{"compound": "AgLa2Lu", "space_group": "#139", "method": "MACE-MPA-0 (machine-learned potential)", "ΔH_f [eV/atom]": -0.14}
{"compound": "Br2CSe4", "space_group": "#33", "method": "LDA", "remark": "doubtful: it includes the strain energy of another functional's geometry", "ΔH_f [eV/atom]": 0.08}
{"compound": "Y2Pt6Al", "space_group": "C2/m", "method": "PBEsol", "ΔH_f [eV/atom]": -1.05}
{"compound": "Y2Sb2Te3", "space_group": "R-3m", "method": "HSE06", "remark": "doubtful: it includes the strain energy of another functional's geometry", "ΔH_f [eV/atom]": -0.31}
{"compound": "S6SeSn4Te", "space_group": "#160", "method": "HSE06", "ΔH_f [eV/atom]": -0.35}
{"compound": "Nb3GaC2", "space_group": "P63/mmc", "method": "PBEsol", "ΔH_f [eV/atom]": -0.65}
{"compound": "Se4SnZn2", "space_group": "#121", "method": "SevenNet-0 (machine-learned potential)", "ΔH_f [eV/atom]": -0.55}
{"compound": "AlCoNb", "space_group": "#194", "method": "SevenNet-l3i5 (machine-learned potential)", "ΔH_f [eV/atom]": -0.37}
{"compound": "CuGeZn2", "space_group": "#194", "method": "PBEsol", "ΔH_f [eV/atom]": 0.11}
{"compound": "Mg3V2Se8", "space_group": "R-3m", "method": "HSE06", "ΔH_f [eV/atom]": -0.68}
{"compound": "SiGe3", "space_group": "I-42d", "method": "TM", "remark": "doubtful: it includes the strain energy of another functional's geometry", "ΔH_f [eV/atom]": 0.01}
{"compound": "Ag6Pd", "space_group": "#166", "method": "r2SCAN", "ΔH_f [eV/atom]": -0.01}
{"compound": "CuF8Fe2Sr", "space_group": "#65", "method": "r2SCAN", "ΔH_f [eV/atom]": -2.69}
{"compound": "AsCaCu", "space_group": "#129", "method": "r2SCAN", "ΔH_f [eV/atom]": -0.86}
{"compound": "Zn4C", "space_group": "Pm-3m", "method": "HSE06", "remark": "doubtful: it includes the strain energy of another functional's geometry", "ΔH_f [eV/atom]": 0.65}
{"compound": "TaAg2Cu", "space_group": "P4/mmm", "method": "mBEEF", "ΔH_f [eV/atom]": 0.24}